LDA gives BaCaWO3F4 (Cc) (remark: doubtful: it includes the strain energy of another functional's geometry) an energy of mixing from Ba2WO3F4 and Ca2WO3F4 in the Cc structure of -23.19 meV/atom.